DFT (r2SCAN) predicts that the 237Np Mössbauer spectrum of K3Pa2NpN6 (space group No. 12) has an isomer shift against NpAl2 (Np) of -26 mm/s.
r2SCAN+rVV10 gives SrPuCl6 (space group No. 148) a mean electron effective mass of 38.00 electron masses.
r2SCAN+rVV10 gives the 121Sb Mössbauer spectrum of La4Bi2SbP (space group No. 10) an isomer shift against InSb (Sb) of 1.04 mm/s, a quadrupole coupling (Sb) of 0.44 mm/s, a field gradient Vzz (Sb) of -0.99 ×10²¹ V/m² and a field gradient's asymmetry (Sb) of 0.67.
r2SCAN+rVV10 gives K2NaSbCl6 (space group No. 14) a band centre from the valence band top (filled shells, Cl 3p) of -2.10 eV.
r2SCAN+U gives MgCrVO4 (space group No. 74) a density of 4.31 g/cm³.
r2SCAN+rVV10 predicts that C16H22STi (space group P-1) has a volume of 9 Å³ per atom.
hybrid DFT (HSE06) predicts that Rb2LiGdCl6 (space group Fm-3m) has a calculated band gap of 6.2 eV.
r2SCAN+rVV10 shifted to the HSE06 gap gives CsNaPbCl6 (space group No. 149) a refractive index at long wavelengths of 1.70, an electronic permittivity of 2.90, a refractive index at 589 nm of 1.76, a birefringence at long wavelengths of 0.003, a birefringence at 589 nm of 0.010 and a Abbe number of 13.
r2SCAN+rVV10 predicts that C8H10N6O5 (space group No. 4) has a formation energy of -0.2 eV per atom.
r2SCAN+rVV10 predicts that RbCeBeSe3 (space group No. 11) has an other spins edge below the valence band top of 1.54 eV and an other spins edge above the conduction band bottom of 0.19 eV.
r2SCAN+rVV10 gives Na3BaSr2Sb3 (space group Amm2) a mean Bader basin volume (Na) of 10.7 Å³, a mean Bader basin volume (Ba) of 31.4 Å³, a mean Bader basin volume (Sr) of 23.2 Å³ and a mean Bader basin volume (Sb) of 61.2 Å³.
DFT (r2SCAN) predicts that Ti6ZnAl5 (space group No. 65) (remark: metallic, and in good metals electrons carry most of the heat) has a bulk over shear modulus of 1.57, a longitudinal sound speed of 7.08 km/s, a transverse sound speed of 4.15 km/s, a mean sound speed of 4.61 km/s, a Debye temperature of 544 K and a minimum lattice thermal conductivity of 1.3 W/(m K).
DFT (r2SCAN) predicts that La2CdO2Se2 (space group No. 137) has an electrons per atom (filled shells, O 2p) of 4.7, a band centre from the valence band top (filled shells, O 2p) of -2.68 eV, an electrons per atom (filled shells, Se 4p) of 5.0 and a band centre from the valence band top (filled shells, Se 4p) of -1.59 eV.
DFT (r2SCAN) gives MnCu6Zn2 (space group C2/m) (remark: metallic, and in good metals electrons carry most of the heat) a bulk over shear modulus of 2.73, a longitudinal sound speed of 4.91 km/s, a transverse sound speed of 2.43 km/s, a mean sound speed of 2.73 km/s, a Debye temperature of 353 K and a minimum lattice thermal conductivity of 1.0 W/(m K).
DFT (r2SCAN) predicts that Ca5Rh3 (space group No. 193) has a reflectance (450 nm) of 45 %, a reflectance (550 nm) of 46 %, a reflectance (633 nm) of 52 % and a reflectance (650 nm) of 53 %.
hybrid DFT (HSE06) predicts that Li2LaTcN4 (space group Pmn21) has a calculated least direct gap of 2.94 eV and a calculated band gap with spin-orbit coupling of 2.85 eV.
r2SCAN+rVV10 gives Ga2GeBi (space group I-42d) a shear modulus of 9.5 GPa, a Young's modulus of 26.8 GPa, a Poisson ratio of 0.42, a density of 6.53 g/cm³, a hydrostatic bulk modulus of 53.0 GPa and a universal anisotropy index of 2.0.
r2SCAN+rVV10 gives CsTbSiS4 (space group P212121) (remark: 4f levels left out) an energy above hull of 0.0 meV/atom and a density of 4.02 g/cm³. Experiment gives CsTbSiS4 (orthorhombic) a density of 3.966 g/cm³ (X-ray density).
DFT (r2SCAN) predicts that Ca3Fe3N5 (space group P-1) has a gap slope with pressure of -19.5 meV/GPa, a calculated gap slope with log volume of 2.12 eV, a calculated least direct gap slope with log volume of 2.06 eV, a log moment slope with log volume of 0.54 and a hydrostatic bulk modulus of 109 GPa.
r2SCAN+rVV10 shifted to the HSE06 gap gives C6H14F4HfN2O2 (space group No. 15) a refractive index at 589 nm (at 20° from a) of 1.55, a refractive index at 589 nm (along b) of 1.57 and a refractive index at 589 nm (at 30° from c) of 1.63.
DFT (r2SCAN) gives SrRh3Si2 (space group Imma) a resistivity times mean free path along worst axis of 51.9 ×10⁻¹⁶ Ω m².
DFT (r2SCAN) gives Y2Ir2Si2C (space group No. 12) a field gradient Vzz (Y) of 2.08 ×10²¹ V/m², a field gradient's asymmetry (Y) of 0.01, a field gradient Vzz (Si) of 2.77 ×10²¹ V/m², a field gradient's asymmetry (Si) of 0.29, a field gradient Vzz (C) of -3.27 ×10²¹ V/m² and a field gradient's asymmetry (C) of 0.24.
DFT (r2SCAN) gives YCu2In (space group No. 51) a width of hyperbolic range of 0.00 eV and a mean interband ε2 from 800 to 2500 nm of 40.
DFT (r2SCAN) predicts that Ti6CoGa2 (space group No. 189) has a largest spin moment within a sphere of 0.65 μB.